We ran r2SCAN ΔSCF on the Cu$_\text{Zn}$ defect in zincblende zinc monosulfide [F$\bar{4}$3m] (charge -1, atom: Zn with 4 S at 2.30 to 2.35 Å, 3.8 Å from the defect) (remark: such values missed their lab check, which had only other elements) and found that its Zn 2p XPS chemical shift relative to the defect-free host is -0.47 eV, its initial-state term of ΔE$_B$(Zn 2p) (defective minus perfect crystal) is -0.46 eV and its screening contribution to the Zn 2p binding-energy shift with respect to the pristine crystal is -0.01 eV.
We ran RPBE//r2SCAN+rVV10 on the etch step *TaOCl2 + *Cl → TaOCl3(g) (the Ta is an adatom, and takes Cl from the terrace) on Ta(110) at a terrace loading of 4.9 Cl/nm² (cell area 1.23 nm²) (remark: not checked against measurements; a higher saddle may lie on the way) and found that its E$_{act}$ is 0.57 eV, its reverse barrier height referenced to the adsorbed products is 0.15 eV and its overall barrier including desorption (largest rise from any state to a later one) is 1.97 eV.
We ran r2SCAN+rVV10 on a tungsten adatom on iridium (110) (remark: this method missed its lab check on metal adatoms; the program warned about an electronic state; the slab's magnetism may be an artefact) and found that its adatom adsorption energy, E$_{ads}$ = E(slab+atom) − E(slab) − E(atom) is -7.832 eV.
We ran HSE on C on O's site in HfO2 [Pca21] (on the O site with 4 Hf neighbours at a mean 2.18 Å, net spin 1 μB at charge -1 and 0 μB at charge -2) (remark: such values missed their lab check) and found that its PL band width W(0 K) for electron capture by the -1 state is 0.50 eV and its free-to-bound emission linewidth at 0 K (hole capture in charge state -2) is 0.48 eV.
We ran RPBE//rev-vdW-DF2 on the elementary step SiI$_4$* → SiI$_3$* + I* at the Co/Si-terminated (110) surface of CoSi$_2$ (remark: not checked against measurements) and found that its surface reaction energy ΔE, each adsorbate in its own cell is -1.29 eV.
We ran r²SCAN on an O atom (bonded to 1 In and 2 Ga; 2.58 Å from the defect) at interstitial H (charge -1; as a hydroxyl; nearest metals In at 2.5 Å, In at 2.5 Å, Ga at 2.5 Å, Ga at 2.6 Å and In at 2.6 Å) in a-InGaO (In:Ga = 1:2) (remark: not checked against measurements; a learned potential made the glass; metals trap two of the electrons, and in HSE06 such forms are almost never as stable as charge +1; without the cell's charged background, about 0.2 eV higher per unit of positive charge; with the core hole its sign may differ) and found that its initial-state contribution to the O 1s binding energy shift from the average over O atoms in the defect-free film is -0.36 eV and its initial-state contribution to the O 1s binding energy shift, referenced to the same atom with no defect present is -0.38 eV.
When a Si atom (bonded to 3 O at 1.59 to 1.90 Å and 1 Si at 2.35 Å; bonded to the added O; at the Si0.75Ge0.25/SiO2 interface at the channel's upper face) at a Si dangling bond (backed by one Ge, one O and one Si) with added O (charge +1; 0.2 Å into the Si0.75Ge0.25 from the Si0.75Ge0.25/SiO2 interface at the channel's upper face) in a stack of HfO$_2$/SiO$_2$/Si$_{0.75}$Ge$_{0.25}$(001) (channel strained to Si) is calculated with r2SCAN ΔSCF on HSE06 geometries (remark: atoms' shifts narrowly missed their lab check; one small model of the interface; the alloy is an ordered stand-in; the defect has rebonded away from its first site; the frozen core made Si's shifts 12% too large in test molecules), the Si 2p core-level shift relative to the same atom in the defect-free structure is 2.00 eV.
We ran r2SCAN ΔSCF on an O atom (neighbours Ga at 1.83 Å (which has 4 O), In at 2.11 Å (5 O), Zn at 2.18 Å (4 O), In at 2.33 Å (6 O); 1.65 Å from the defect) at an O vacancy (charge +2; the missing O was bonded to 1 In, 2 Ga and 1 Zn; nearest metals Zn at 2.2 Å, Ga at 2.3 Å, Ga at 2.4 Å, In at 2.5 Å and Zn at 3.4 Å) in amorphous multicomponent oxide with In, Ga and Zn cations in a mole ratio of 3:1:2 (remark: not checked against measurements; a learned potential made the glass; without the cell's charged background, about 0.2 eV higher per unit of positive charge) and found that its E$_B$(O 1s) − ⟨E$_B$(O 1s, defect-free film)⟩ is 0.73 eV.
We ran DFT-LDA on Pca21 Sr:HfO$_2$ (6.25% Sr on the cation sublattice, 3.12% compensating V_O on the O sublattice, dopants filling adjacent (001) cation planes in sequence) (shift-across path via Pbcm (O crosses the cation planes), homogeneous reversal, Hf$_{30}$Sr$_2$O$_{62}$ cell, zero stress) (remark: the same calculation in r2SCAN+rVV10 missed its lab check; real films switch at far lower fields) and found that its homogeneous-switching coercive field from the path's steepest slope, forward is 20.2 MV/cm and its intrinsic switching field from the maximum slope of the energy path, backward is 21.1 MV/cm.
When P42/nmc-phase ZrO$_2$ whose cation sites are 6.25% Al and whose anion sites are 3.12% Cl (no applied stress, one SQS realization with cell contents Zr$_{30}$Al$_2$O$_{62}$Cl$_2$) is calculated with DFT-LDA (remark: the same calculation in r2SCAN+rVV10 missed its lab check), the total energy difference with respect to the polar Pca2_1 polymorph is -9.5 meV per formula unit.
We ran DD-RSH-CAM on Au on Zr's site in Pb2ZrTiO6 [R3m] (remark: spin-orbit coupling matters here, and is left out; less sure for a partly filled d or f shell; a charge may not be stable) and found that its E(−/2−) - E$_{VBM}$ is 1.17 eV, its E$_{CBM}$ - E(−/2−) is 3.24 eV, its E(2−/3−) - E$_{VBM}$ is 1.37 eV and its E$_{CBM}$ - E(2−/3−) is 3.04 eV.
We ran optB88-vdW on rev-vdW-DF2 geometries on an ordered monolayer of the phosphonic acid C11H25O4P (R-PO(OH)2 → RPO3H* + ½ H2, R = 11-hydroxyundecyl) on bare Au(111) surface (remark: this kind of calculation missed its lab check; without the herringbone reconstruction) and found that its most stable coverage by energy per molecule (among 3.43, 3.92 and 4.58) is 4.58 molecules/nm².